crystal & symmetry & functional & mean Bader atomic volume of nickel [Å³] & mean Bader atomic volume of gold [Å³] & mean Bader atomic volume of zinc [Å³] \\
\hline
Au2 Ni1 Zn4 & I4/mmm & r2SCAN & 13.6 & 19.9 & 13.4 \\